DFT results

Within r2SCAN, LiF (space group Fm-3m, No. 225) is found to have a calculated widest band gap in the vicinity of the Fermi level of 10.19 eV and a calculated electronic gap between occupied and empty levels of 10.19 eV. In experiments on LiF (Fm-3m), the band gap is 14.0 eV (rock-salt, approximate).
Within PET-OMat-S (machine-learned potential), Ga_{Pb} in SrPbTi2O6 (space group I4mm, No. 107) (1 in 4) is found to have a substitutional energy of 0.70 eV.
The (100) surface of BaTa2O6 (space group Pbam, No. 55) (6.1 Å film) was studied in PBEsol, where its EA equals 2.87 eV.
Within PET-OMAD-S (machine-learned potential), the (11-20) surface of CdBeSeTe (space group P3m1, No. 156) (6.2 Å film) is found to have a surface energy σ of 0.33 J/m2.
GeSiO4 (space group P2/c, No. 13) was studied in PBE+D3, where its calculated widest band gap in the vicinity of the Fermi level equals 2.690 eV and its calculated electronic gap between occupied and empty levels equals 2.690 eV.
Within PBE, neutral v_{Ti} in HfTiSe4 (space group P-3m1, No. 164) (24-atom cell, from the pure elements) (remark: doubtful: it includes the strain energy of another functional's geometry) is found to have a formation enthalpy of 5.59 eV.
Within PBEsol, neutral Zr_{Sn} in Zr3Sn (space group Fm-3m, No. 225) (32-atom cell, Zr-rich) is found to have a formation enthalpy of 0.31 eV.
Within PBE, the (11-20) surface of LuAuGe (space group P63mc, No. 186) (6.5 Å film) (remark: doubtful) is found to have an E_vac − EF of 4.08 eV.
Fe_{Ni} (site 3 of 3) in Ni3TeO6 (space group R3, No. 146) (1 in 12) was studied in PBEsol, where its substitutional energy equals 0.10 eV.
W_{Zr} in C15 ZrMo2 (1 in 8) was studied in PBE, where its mean density of states in a window of roughly ±0.4 eV centred on EF equals 0.676 states/eV per atom.
The (100) surface of BaSrTiO4 (space group I4mm, No. 107) (9.8 Å film) was studied in revPBE, where its EA equals 1.79 eV.
Within MACE-MPA-0 (machine-learned potential), In2AsO5 (space group P-1, No. 2) is found to have a heat of formation of -1.54 eV per atom.